ScSnF7 in P21/c
functional: r2SCAN
rms displacement at 298 K (F, a): 0.115 Å
rms displacement at 298 K (F, b): 0.117 Å
rms displacement at 298 K (F, c): 0.112 Å

BiCa4NTe in Cmcm, p-type conduction
functional: HSE06+SOC
Seebeck coefficient at 900 K (doping 1e+18 per cm³): 500 μV/K
Seebeck coefficient at 900 K (doping 1e+19 per cm³): 324 μV/K
Seebeck coefficient at 900 K (doping 1e+20 per cm³): 161 μV/K

SiSeS in Ima2
functional: r2SCAN and r2SCAN+rVV10
remark: signs depend on the cell's orientation
ions' part of the Pockels coefficient (r42): -0.15 pm/V
ions' part of the Pockels coefficient (r23): 0.02 pm/V
ions' part of the Pockels coefficient (r33): -0.01 pm/V
ions' part of the Pockels coefficient (r13): 0.00 pm/V
ions' part of the Pockels coefficient (r51): -0.09 pm/V

wurtzite-kesterite ZnCu2SiS4, negative charge carriers (e⁻)
functional: HSE06+SOC
Seebeck coefficient at 300 K (doping 1e+18 per cm³): -315 μV/K
Seebeck coefficient at 300 K (doping 1e+19 per cm³): -141 μV/K
Seebeck coefficient at 300 K (doping 1e+20 per cm³): -94 μV/K
Seebeck coefficient at 300 K (doping 1e+21 per cm³): -44 μV/K